First-principles data

According to r²SCAN, K<sub>2</sub>TaVN<sub>4</sub> in Pbca, orthorhombic has a net magnetic moment μ of 0.0 μB per atom.

At the r²SCAN level, Nb<sub>3</sub>SeS<sub>4</sub> in R3m, rhombohedral (remark: the magnetic order is undecided) shows a net magnetic moment μ of 0.1 μB per atom.